DFT results

formula & space group & system & theory & remark & result \\
\hline
rhodium silicide & Pnma & Li substituting for Si & r²SCAN & not checked against measurements & solution energy of Li relative to bulk Li and bulk Si 1.65 eV \\
a-SiOₓ (x = 1.5, Si$_{44}$O$_{66}$ model) & - & one He atom, at the minimum-energy site of one simulation cell, centre 2.85 Å from the closest atom of the guest-free glass, closest contact He···O = 2.87 Å & PBE0-D3(BJ) on r²SCAN+rVV10 geometries & not checked against measurements; the glass is a bond-switching model & insertion energy (from the gas phase, negative when bound) -0.05 eV \\
a-HfO$_{2}$ & - & one triplet O2 molecule, at the minimum-energy site of one simulation cell, centre 2.2 Å from the closest atom of the guest-free glass, closest contact O···O = 2.45 Å & PBE0-D3(BJ) on r²SCAN+rVV10 geometries & not checked against measurements; a learned potential made the glass; the search can miss sites where the gas takes an electron or reacts & insertion energy (from the gas phase, negative when bound) 1.26 eV \\
iridium dioxide & P4$_{2}$/mnm & Au substituting for Ir, chemical-potential range limited by precipitation of the pure elements or by vacancies forming spontaneously, without other compounds as competing phases & RPBE on r²SCAN geometries & not checked against measurements & solution energy of Au under Ir-rich conditions, relative to bulk Au 3.21 eV; solution energy of Au under O-rich conditions, relative to bulk Au 1.38 eV \\
W atom inserted into amorphous HfO$_{2}$ & - & net charge +3, Fermi energy at midgap, cell average over ground-state sites & HSE06 on r²SCAN geometries & not checked against measurements; a learned potential made the glass & insertion energy relative to an isolated W atom -6.07 eV \\
a-As$_{2}$Se$_{3}$ & - & one He atom, at the minimum-energy site of one simulation cell, centre 3.1 Å from the closest atom of the guest-free glass, closest contact He···As = 3.20 Å & r²SCAN on r²SCAN+rVV10 geometries & not checked against measurements; a learned potential made the glass & insertion energy (from the gas phase, negative when bound) 0.07 eV \\
hafnium mononitride & Fm$\bar{3}$m & Fe substituting for N & PBEsol on r²SCAN geometries & not checked against measurements & heat of solution of iron (references: bulk Fe, N$_{2}$) 6.23 eV \\
amorphous ZnSnO3 & - & one Ne atom, at one cell's lowest site, centred 2.44 Å from the nearest atom of the undisturbed glass, closest contact Ne to O 2.53 Å & rev-vdW-DF2 on r²SCAN+rVV10 geometries & not checked against measurements; a learned potential made the glass; the energy may include a settling of the glass & insertion energy (from the gas phase, negative when bound) 0.42 eV \\
W atom inserted into amorphous SiO$_{2}$ & - & net charge +1, Fermi energy at midgap, cell average over ground-state sites & r²SCAN & not checked against measurements; a learned potential made the glass & dissolution energy relative to bulk W 5.59 eV; insertion energy relative to an isolated W atom -2.34 eV \\
pentatitanium trisilicide & P6$_{3}$/mcm & Y substituting for Si, chemical-potential range limited by precipitation of the pure elements or by vacancies forming spontaneously, without other compounds as competing phases & optB86b-vdW on r²SCAN geometries & not checked against measurements & solution energy of Y under Ti-rich conditions, relative to bulk Y 2.99 eV; solution energy of Y under Si-rich conditions, relative to bulk Y 5.06 eV \\
vanadium aluminum carbide & P6$_{3}$/mmc & Os substituting for Al & RPBE on r²SCAN geometries & not checked against measurements & solution energy of Os relative to bulk Os and bulk Al 0.74 eV \\
Ta$_{4}$N$_{5}$ (tantalum nitride) & I4/m & Be interstitial & PBEsol on r²SCAN geometries & not checked against measurements & dissolution energy of Be, referenced to bulk Be 0.61 eV \\
zirconium diboride & P6/mmm & Re interstitial & optB86b-vdW on r²SCAN geometries & not checked against measurements; may not be converged with the cell's size; it pushes an atom of B off its site & dissolution energy of Re, referenced to bulk Re 10.84 eV \\
Sc-Al compound ScAl & Pm$\bar{3}$m & Os substituting for Al, chemical-potential range limited by precipitation of the pure elements or by vacancies forming spontaneously, without other compounds as competing phases & r²SCAN & not checked against measurements & solution energy of Os under Sc-rich conditions, relative to bulk Os -1.61 eV; solution energy of Os under Al-rich conditions, relative to bulk Os -0.63 eV \\
tungsten semicarbide & P$\bar{3}$1m & Sb substituting for W & RPBE on r²SCAN geometries & not checked against measurements & solution energy of Sb relative to bulk Sb and bulk W 4.37 eV \\
cobalt & P6$_{3}$/mmc & one fluorine atom captured by a single vacancy, ferromagnetic state, F–Co coordination number 9, including the cost of creating the vacancy, F from gaseous F$_{2}$ & RPBE & not checked against measurements & heat of solution without zero-point correction 0.74 eV; ZPE-corrected solution energy 0.74 eV \\
Ni2Al3 & P-3m1 & Bi on Al's site, the lowest of the inequivalent sites & RPBE on r²SCAN geometries & not checked against measurements & solution energy of Bi relative to bulk Bi and bulk Al 1.96 eV \\
extra Sc atom in organosilicate glass (SiCOH) with one methyl group to three Si & - & net charge +1, Fermi energy at midgap, cell average over ground-state sites & HSE06 on r²SCAN geometries & not checked against measurements; the glass is a bond-switching model & insertion energy relative to an isolated Sc atom -4.22 eV \\
CoSi2 & Fm-3m & F trapped at a vacancy of Si, F next to 1 Si and 2 Co, including the vacancy's formation, F taken from F2 gas, removed Si referred to the pure element & r²SCAN & not checked against measurements & heat of solution without zero-point correction 0.47 eV; ZPE-corrected solution energy 0.50 eV \\
an extra W atom in amorphous LaAlO3 & - & charge +4, Fermi level at mid-gap, mean over cells' lowest sites & DD-PBE0 on r²SCAN geometries & not checked against measurements; a learned potential made the glass & insertion energy relative to an isolated W atom -6.84 eV \\
tantalum monocarbide & Fm$\bar{3}$m & vanadium substituting for Ta & PBEsol on r²SCAN geometries & not checked against measurements & solution energy of V relative to bulk V and bulk Ta 0.56 eV \\
an extra Be atom in amorphous Hf41Si11N48 & - & relaxed from the largest voids, mean over sites & RPBE on r²SCAN geometries & not checked against measurements; a learned potential made the glass & dissolution energy relative to bulk Be 0.35 eV \\
MoC & P-6m2 & Rh on Mo's site & PBEsol on r²SCAN geometries & not checked against measurements & solution energy of Rh relative to bulk Rh and bulk Mo 1.73 eV \\
lanthanum interstitial in hydrogenated SiCN glass, 39 at.% hydrogen & - & charge state 0, averaged over the lowest-energy site in each cell & PBEsol on r²SCAN geometries & not checked against measurements; the glass is a bond-switching model & dissolution energy relative to bulk La 0.04 eV \\